{"compound": "CaSnSeS", "space_group": "No. 119", "method": "WC", "formation energy [eV/atom]": -1.3}
{"compound": "SrSnTeO6", "space_group": "P312", "system": "Ge substituting for Sn, 1 in 6", "method": "PET-OMat-S (machine-learned potential)", "ΔE_sub [eV]": -0.1}
{"compound": "RhZn8", "space_group": "I4/mmm", "system": "(100) surface, 8.2 Å film", "method": "r²SCAN", "mean nearest-neighbor separation [Å]": 2.603, "vertical distance between the film's topmost and bottommost nuclei [Å]": 6.879, "min. internuclear distance [Å]": 2.569}
{"compound": "intermetallic Nb₈Co (100)", "space_group": "No. 139", "system": "14.4 Å slab", "method": "HSE06", "remark": "doubtful", "work function Φ [eV]": 3.7}
{"compound": "intermetallic Y₄RuIr₂ (10-11)", "space_group": "No. 166", "system": "8.1 Å slab", "method": "HSE06", "work function Φ [eV]": 2.6}
{"compound": "rubidium scandium chromium oxide (RbScCr₂O₈)", "space_group": "No. 12", "system": "neutral Li interstitial defect, 36-atom simulation cell", "method": "DD-RSH-CAM", "remark": "doubtful", "theoretical width of the largest electronic gap close to EF [eV]": 5.374}
{"compound": "In₃SbSe₂", "space_group": "No. 139", "system": "neutral Se-on-Sb antisite defect, pure-element reservoirs, 30-atom supercell", "method": "MS-PBEl", "remark": "doubtful: it includes the strain energy of another functional's geometry", "E_form [eV]": -0.6}
{"compound": "half-Heusler LiGaSi (110)", "system": "22.6 Å slab", "method": "HSE06", "remark": "doubtful: so small a gap may close between the k-points", "theoretical band gap [eV]": 0.1}